First-principles data

Crystal  Symmetry  System  Method  Remark  Net p spin on the atom (in its PAW sphere) [electrons]
wurtzite ZnO  No. 186  nitrogen on the oxygen site paired with a missing oxygen atom, charge +2, spin 1/2, about Cs symmetry, nucleus: O with 4 Zn at 1.96 to 2.00 Å, 3.17 Å from the atom with the most spin, mean of 2 alike  hybrid DFT (HSE06)  -  0.043
alpha-quartz SiO2  -  zirconium on the silicon site, charge -1, spin 1/2, about C2 symmetry, nucleus: O with 2 Si at 1.60 to 1.63 Å, 3.56 Å from the atom with the most spin, mean of 2 alike  hybrid DFT (HSE06)  a lower, rearranged state exists  0.003
beta-Si3N4  P63/m  vacancy of N, charge 0, spin 1/2, on the N site with 3 Si at a mean 1.73 Å, about Cs symmetry, nucleus: N with 3 Si at 1.73 Å, 1.73 Å from the atom with the most spin  hybrid DFT (HSE06)  -  0.044
monoclinic HfO2  P21/c  interstitial Hf, charge +1, spin 1/2, about C1 symmetry, nucleus: O with 5 Hf at 2.15 to 2.47 Å and 1 O at 2.43 Å, 2.47 Å from the atom with the most spin  hybrid DFT (HSE06)  -  0.002
InGaZnO4  No. 10  fluorine on the oxygen site paired with fluorine at an interstitial site, Ga and Zn ordered in rows, charge +1, spin 1/2, on the O site with 2 Ga and 2 Zn at a mean 1.99 Å, about C1 symmetry, nucleus: O with 1 Ga at 1.81 Å and 2 Zn at 2.11 to 2.13 Å, with the most spin  hybrid DFT (HSE06)  -  0.421
sapphire (Al2O3)  -  hydrogen at an interstitial site paired with hydrogen at an interstitial site, charge -1, spin 1/2, about C1 symmetry, nucleus: O with 4 Al at 1.86 to 1.95 Å and 1 H at 2.03 Å, 2.03 Å from the atom with the most spin  hybrid DFT (HSE06)  this charge is never the stable one  0.041
HfZrO4  No. 7  germanium on the hafnium site, polar orthorhombic phase, Hf and Zr in alternate (001) planes, charge +1, spin 1/2, about C1 symmetry, nucleus: O with 2 Hf at 2.01 to 2.24 Å and 1 Zr at 2.15 Å, 2.76 Å from the atom with the most spin  hybrid DFT (HSE06)  -  0.038
monoclinic ZrO2  -  germanium on the zirconium site, charge -1, spin 1/2, about C1 symmetry, nucleus: O with 3 Zr at 2.08 to 2.19 Å, 2.57 Å from the atom with the most spin  hybrid DFT (HSE06)  this charge is never the stable one  0.023